Q: What does r2SCAN+rVV10 give for TlAuPuTe3 in Cmcm, no. 63?
A: The largest sphere-integrated spin magnetic moment is 4.69 μB and the energy of the lowest competing magnetic order relative to the lowest altermagnetic order is -14 meV per magnetic atom.

Q: What does r2SCAN meta-GGA give for SrY2Ag3 in P4/mmm?
A: The absorption cross section per unit volume of a small sphere in water from 400 to 700 nm is 33 μm²/μm³ and the absorption cross section per unit volume of a small sphere in water from 700 to 1350 nm is 8.0 μm²/μm³.

Task: estimate the r2SCAN meta-GGA result for MnRh5S in P4/mmm, no. 123.
Answer: ΔHf -0.24 eV atom⁻¹

Q: What does r2SCAN meta-GGA give for Nb2Co3Ni3 in Pmmm, no. 47?
A: The free-carrier plasma frequency is 3.05 eV, the rms electron group velocity at EF is 2.72 ×10⁵ m/s, the ρ0 × λ is 19.8 ×10⁻¹⁶ Ω m², the ωp,min is 2.76 eV, the largest principal plasma frequency is 3.25 eV and the ρλ along the most favorable axis is 16.0 ×10⁻¹⁶ Ω m².

Q: What does r2SCAN+rVV10 give for C13H18BrNO in P21, no. 4?
A: The ⟨q_Bader⟩(C) is 0.10 e, the ⟨q_Bader⟩(H) is 0.06 e, the ⟨q_Bader⟩(O) is -1.19 e, the ⟨q_Bader⟩(N) is -1.06 e and the ⟨q_Bader⟩(Br) is -0.10 e.

Task: estimate the HSE06 hybrid DFT result for Na2Y(CO3)2(OH) in C2/c, no. 15.
Answer: theoretical minimum direct energy gap 6.79 eV and theoretical E_gap with SO coupling 6.73 eV

Task: estimate the r2SCAN+U+rVV10 result for Tl2MoI2Cl4 in C2/m.
Answer: CBM effective mass 2.40 mₑ

Task: estimate the r2SCAN meta-GGA result for K2CuRhCl6 in Fm-3m.
Answer: K-site Vzz 0.00 ×10²¹ V/m², Cu-site Vzz 0.00 ×10²¹ V/m², Rh-site Vzz 0.00 ×10²¹ V/m², Cl-site Vzz 21.5 ×10²¹ V/m², ηQ(Cl) 0.00 and Cl quadrupolar coupling constant CQ (absolute value) 42.4 MHz

Q: What does r2SCAN meta-GGA give for Ag5ZnAl6 in C2/m, no. 12?
A: The elastic stiffness C46 is -12.3 GPa.

Q: What does r2SCAN+rVV10 give for K2PbNpS4 in P2/m, no. 10?
A: The n(Np 5f) per atom summed over filled states is 3.9, the centre of gravity of the occupied Np 5f states with respect to the top of the valence band is -0.96 eV, the n(S 3p) per atom summed over filled states is 4.8 and the centre of gravity of the occupied S 3p states with respect to the top of the valence band is -2.13 eV.

Q: What does r2SCAN meta-GGA give for La2PtZn2 in C2/m, no. 12?
A: The shortest Zn–Zn bond length is 2.50 Å, the dNN(Pt–Zn) is 2.59 Å and the dNN(La–Pt) is 3.04 Å.

Q: What does HSE06 hybrid DFT give for CsK2FeCl5 in I4/mcm, no. 140?
A: The theoretical minimum direct energy gap is 3.69 eV.

Q: What does r2SCAN meta-GGA give for VNiPd2 in I4/mmm, no. 139?
A: The cell volume per atom is 13.3 Å³ per atom.

Q: What does r2SCAN meta-GGA give for CrMnIrGe in F-43m, no. 216?
A: The real permittivity ε′ at 633 nm is 12 and the imaginary part of the dielectric function at 633 nm is 19.

Task: estimate the HSE06 hybrid DFT result for Ba6Te5S in C2/m, no. 12.
Answer: theoretical minimum direct energy gap 2.65 eV, theoretical E_gap with SO coupling 2.06 eV and theoretical lowest direct bandgap including spin-orbit interaction 2.45 eV

Task: estimate the r2SCAN meta-GGA result for CaNbRh2 in P4/mmm, no. 123.
Answer: ε″ (interband, 0.5 eV) 27, ε″ (interband, 0.75 eV) 29, ε″ (interband, 1 eV) 36, ε″ (interband, 1.25 eV) 25, ε″ (interband, 1.5 eV) 17 and ε″ (interband, 2 eV) 19

Q: What does r2SCAN meta-GGA give for Sc5CoAg2 in Pbam, no. 55?
A: The site-projected magnetic moment of Co is -1.09 μB.

Task: estimate the r2SCAN+rVV10 result for C6H6ONBr in P21.
Answer: CBM effective mass 9.40 mₑ

Q: What does r2SCAN meta-GGA give for ordered Zr0.5Ti0.5Zn3 in P-6m2, no. 187?
A: The unscreened Drude plasma frequency ħω_p is 3.87 eV, the unscreened plasma energy (minimum over polarisation directions) is 3.62 eV, the lowest plasmon energy is 14.74 eV, the LSPR quality factor −ε′/ε″ (λ = 633 nm) is 0.03, the percentage of solar radiation absorbed by an opaque slab is 44 % and the VLT (10 nm film) is 27 %.

Q: What does r2SCAN+rVV10 shifted to the HSE06 gap give for ordered CdTe0.2S0.8 in I-4m2, no. 119?
A: The refractive index at 589 nm (E ⊥ c) is 2.54 and the RI at 589 nm (along c) is 2.68.

Q: What does r2SCAN meta-GGA give for VNi9In2 in P4/mmm?
A: The theoretical bandgap is 0.00 eV.

Task: estimate the r2SCAN meta-GGA result for DyMn2Si2 in I4/mmm, no. 139.
Answer: dNN(Mn–Si) 2.38 Å and dNN(Dy–Si) 3.00 Å

Q: What does r2SCAN meta-GGA give for Zr2Co4Ga3 in Cmce, no. 64?
A: The dNN(Co–Ga) is 2.40 Å and the dNN(Zr–Co) is 2.74 Å.

Q: What does r2SCAN+U give for TlPu(AsO4)2 in C2/m, no. 12?
A: The net magnetic moment μ is 0.25 μB/atom.